First-principles data

tetragonal WTiNaKN$_{4}$ in #82
functional: PBEsol
elastic constant C33: 72.62 GPa
elastic constant C44: 31.39 GPa
highest zone-centre vibration of the computed cell: 1002 cm⁻¹
energy of mixing from K2TiWN4 and Na2TiWN4 in the I-4 structure: 18.91 meV/atom
Poisson's ratio (Hill average): 0.283
longitudinal speed of sound in a polycrystal: 4.666 km/s

rhombohedral AuCa$_{2}$O$_{2}$Br in #166
functional: PBEsol
elastic constant C33: 112.5 GPa
elastic constant C44: 17.04 GPa
Poisson's ratio (Hill average): 0.337
longitudinal speed of sound in a polycrystal: 4.087 km/s
transverse speed of sound in a polycrystal: 2.028 km/s
elastic Debye temperature: 252.3 K

hexagonal CuSrAs in #194
functional: PBEsol
elastic constant C33: 87.30 GPa
elastic constant C44: 39.25 GPa
Poisson's ratio (Hill average): 0.219
longitudinal speed of sound in a polycrystal: 4.662 km/s
transverse speed of sound in a polycrystal: 2.796 km/s
elastic Debye temperature: 329.9 K

Cd3ZnSTe3 in R3m
functional: PBEsol
elastic constant C33: 80.74 GPa
elastic constant C44: 14.17 GPa
Poisson's ratio (Hill average): 0.340
longitudinal speed of sound in a polycrystal: 3.487 km/s
transverse speed of sound in a polycrystal: 1.716 km/s
elastic Debye temperature: 184.5 K

tetragonal Au$_{2}$Zr$_{3}$Hf in #99
functional: HSE06
elastic constant C33: 173.9 GPa
elastic constant C44: 76.42 GPa
Poisson's ratio (Hill average): 0.307
longitudinal speed of sound in a polycrystal: 4.303 km/s
transverse speed of sound in a polycrystal: 2.271 km/s
elastic Debye temperature: 274.1 K

trigonal SnGa$_{2}$Ni$_{2}$ in #164
functional: HSE06
elastic constant C33: 245.8 GPa
elastic constant C44: 49.84 GPa
Poisson's ratio (Hill average): 0.324
longitudinal speed of sound in a polycrystal: 4.814 km/s
transverse speed of sound in a polycrystal: 2.455 km/s
elastic Debye temperature: 330.8 K

Ni3AuSn2 in P-3m1
functional: PBEsol
elastic constant C33: 238.1 GPa
elastic constant C44: 30.39 GPa
Drude plasma energy (mean over directions): 5.644 eV
Drude plasma energy (in the basal plane): 6.048 eV
Drude plasma energy (along c): 4.734 eV
resistivity times mean free path, ρλ (mean over directions): 10.54 10⁻¹⁶ Ω m²

tetragonal Ba$_{4}$GeP in #123
functional: HISS
elastic constant C33: 58.03 GPa
elastic constant C44: 8.60 GPa
Poisson's ratio (Hill average): 0.297
longitudinal speed of sound in a polycrystal: 3.195 km/s
transverse speed of sound in a polycrystal: 1.717 km/s
elastic Debye temperature: 166.5 K

tetragonal ScSbS in #129
functional: SOGGA
elastic constant C33: 121.0 GPa
elastic constant C44: 27.33 GPa
Poisson's ratio (Hill average): 0.218
longitudinal speed of sound in a polycrystal: 5.075 km/s
transverse speed of sound in a polycrystal: 3.047 km/s
elastic Debye temperature: 361.5 K

rhombohedral SrNa$_{2}$GeCl$_{6}$ in #146
functional: PBEsol
elastic constant C33: 32.87 GPa
elastic constant C44: 12.20 GPa
Poisson's ratio (Hill average): 0.341
longitudinal speed of sound in a polycrystal: 3.789 km/s
transverse speed of sound in a polycrystal: 1.861 km/s
elastic Debye temperature: 208.7 K

trigonal CuAuY$_{2}$Ge$_{2}$ in #156
functional: PBEsol
elastic constant C33: 124.6 GPa
elastic constant C44: 70.14 GPa
Drude plasma energy (mean over directions): 1.635 eV
Drude plasma energy (in the basal plane): 1.861 eV
resistivity times mean free path, ρλ (mean over directions): 83.83 10⁻¹⁶ Ω m²
resistivity times mean free path, ρλ (in the basal plane): 67.61 10⁻¹⁶ Ω m²

rhombohedral FeLiF$_{6}$ in #148
functional: PBEsol
elastic constant C33: 47.67 GPa
elastic constant C44: 17.58 GPa
Poisson's ratio (Hill average): 0.138
longitudinal speed of sound in a polycrystal: 3.379 km/s
transverse speed of sound in a polycrystal: 2.189 km/s
elastic Debye temperature: 313.6 K

tetragonal Sn$_{3}$Ba$_{4}$O$_{10}$ in #139
functional: PBEsol
elastic constant C33: 236.5 GPa
elastic constant C44: 61.93 GPa
Poisson's ratio (Hill average): 0.264
longitudinal speed of sound in a polycrystal: 5.711 km/s
transverse speed of sound in a polycrystal: 3.236 km/s
elastic Debye temperature: 435.4 K

trigonal FeV$_{2}$ in #164
functional: HSE06
elastic constant C33: 372.8 GPa
elastic constant C44: 158.8 GPa
Poisson's ratio (Hill average): 0.286
longitudinal speed of sound in a polycrystal: 7.467 km/s
transverse speed of sound in a polycrystal: 4.087 km/s
elastic Debye temperature: 596.4 K

hexagonal AlWNb$_{2}$C$_{2}$ in #186
functional: PBEsol
elastic constant C33: 383.8 GPa
elastic constant C44: 163.6 GPa
Poisson's ratio (Hill average): 0.242
longitudinal speed of sound in a polycrystal: 6.864 km/s
transverse speed of sound in a polycrystal: 4.004 km/s
elastic Debye temperature: 565.0 K

tetragonal In$_{4}$Ag$_{2}$Ti in #123
functional: PBEsol
elastic constant C33: 123.0 GPa
elastic constant C44: 38.37 GPa
Poisson's ratio (Hill average): 0.317
longitudinal speed of sound in a polycrystal: 3.924 km/s
transverse speed of sound in a polycrystal: 2.031 km/s
elastic Debye temperature: 246.8 K

trigonal Sn$_{2}$TiBa$_{3}$O$_{9}$ in #164
functional: PBEsol
elastic constant C33: 297.8 GPa
elastic constant C44: 99.87 GPa
Poisson's ratio (Hill average): 0.240
longitudinal speed of sound in a polycrystal: 6.543 km/s
transverse speed of sound in a polycrystal: 3.826 km/s
elastic Debye temperature: 530.6 K

TaGeP in P4/nmm
functional: PBEsol
elastic constant C33: 415.2 GPa
elastic constant C44: 87.64 GPa
Poisson's ratio (Hill average): 0.241
longitudinal speed of sound in a polycrystal: 5.638 km/s
transverse speed of sound in a polycrystal: 3.292 km/s
elastic Debye temperature: 435.0 K

tetragonal Au$_{8}$CrZr in #83
functional: PBEsol
elastic constant C33: 207.6 GPa
elastic constant C44: 65.80 GPa
largest spin moment on one atom: 3.495 μB
Poisson's ratio (Hill average): 0.378
longitudinal speed of sound in a polycrystal: 3.675 km/s
transverse speed of sound in a polycrystal: 1.628 km/s

hexagonal Al$_{3}$PdSr$_{2}$ in #187
functional: HSE06
elastic constant C33: 37.35 GPa
elastic constant C44: 26.49 GPa
highest zone-centre vibration of the computed cell: 355.7 cm⁻¹
Poisson's ratio (Hill average): 0.316
longitudinal speed of sound in a polycrystal: 4.219 km/s
transverse speed of sound in a polycrystal: 2.190 km/s

ScAlN2 in P3m1
functional: PBEsol
elastic constant C33: 171.7 GPa
elastic constant C44: 73.79 GPa
Poisson's ratio (Hill average): 0.331
longitudinal speed of sound in a polycrystal: 8.489 km/s
transverse speed of sound in a polycrystal: 4.269 km/s
elastic Debye temperature: 618.6 K

tetragonal Na$_{3}$LiI$_{4}$ in #121
functional: PBEsol
elastic constant C33: 13.02 GPa
elastic constant C44: 2.97 GPa
highest zone-centre vibration of the computed cell: 273.9 cm⁻¹
Poisson's ratio (Hill average): 0.427
longitudinal speed of sound in a polycrystal: 2.229 km/s
transverse speed of sound in a polycrystal: 0.795 km/s

trigonal ScSrCsI$_{6}$ in #149
functional: PBEsol
elastic constant C33: 7.36 GPa
elastic constant C44: 4.15 GPa
Poisson's ratio (Hill average): 0.367
longitudinal speed of sound in a polycrystal: 1.785 km/s
transverse speed of sound in a polycrystal: 0.819 km/s
elastic Debye temperature: 74.43 K

Sc2SbP in P63/mmc
functional: PBEsol
elastic constant C33: 134.4 GPa
elastic constant C44: 74.94 GPa
Poisson's ratio (Hill average): 0.309
longitudinal speed of sound in a polycrystal: 5.286 km/s
transverse speed of sound in a polycrystal: 2.780 km/s
elastic Debye temperature: 335.1 K

Ni6GeAs in P4/mmm
functional: PBEsol
elastic constant C33: 311.8 GPa
elastic constant C44: 101.0 GPa
Poisson's ratio (Hill average): 0.319
longitudinal speed of sound in a polycrystal: 5.945 km/s
transverse speed of sound in a polycrystal: 3.067 km/s
elastic Debye temperature: 459.7 K

IrCuGa4 in P4/mmm
functional: PBEsol
elastic constant C33: 143.7 GPa
elastic constant C44: 32.90 GPa
Drude plasma energy (mean over directions): 7.081 eV
Drude plasma energy (in the basal plane): 7.275 eV
Drude plasma energy (along c): 6.676 eV
resistivity times mean free path, ρλ (mean over directions): 8.823 10⁻¹⁶ Ω m²

Zr8Co2CuNi in P422
functional: PBEsol
elastic constant C33: 169.4 GPa
elastic constant C44: 29.32 GPa
Poisson's ratio (Hill average): 0.401
longitudinal speed of sound in a polycrystal: 4.662 km/s
transverse speed of sound in a polycrystal: 1.892 km/s
elastic Debye temperature: 244.5 K

tetragonal Cu$_{3}$AgPd$_{2}$ in #123
functional: PBEsol
elastic constant C33: 192.0 GPa
elastic constant C44: 104.1 GPa
Poisson's ratio (Hill average): 0.371

LaAu4ZnIn in I-4m2
functional: HSE06
elastic constant C33: 175.8 GPa
elastic constant C44: 25.16 GPa
Poisson's ratio (Hill average): 0.358
longitudinal speed of sound in a polycrystal: 3.348 km/s
transverse speed of sound in a polycrystal: 1.575 km/s
elastic Debye temperature: 193.9 K

tetragonal PtTi$_{2}$ZrO in #140
functional: PBEsol
elastic constant C33: 299.4 GPa
elastic constant C44: 47.54 GPa
Poisson's ratio (Hill average): 0.350
longitudinal speed of sound in a polycrystal: 5.565 km/s
transverse speed of sound in a polycrystal: 2.676 km/s
elastic Debye temperature: 368.8 K

Cd2La2Sb2N in I4/mmm
functional: PBEsol
elastic constant C33: 126.2 GPa
elastic constant C44: 20.83 GPa
Poisson's ratio (Hill average): 0.288
longitudinal speed of sound in a polycrystal: 3.731 km/s
transverse speed of sound in a polycrystal: 2.037 km/s
elastic Debye temperature: 231.5 K

tetragonal In$_{3}$AuBa in #107
functional: HSE06
elastic constant C33: 79.86 GPa
elastic constant C44: 27.72 GPa
Poisson's ratio (Hill average): 0.287
longitudinal speed of sound in a polycrystal: 3.199 km/s
transverse speed of sound in a polycrystal: 1.749 km/s
elastic Debye temperature: 191.3 K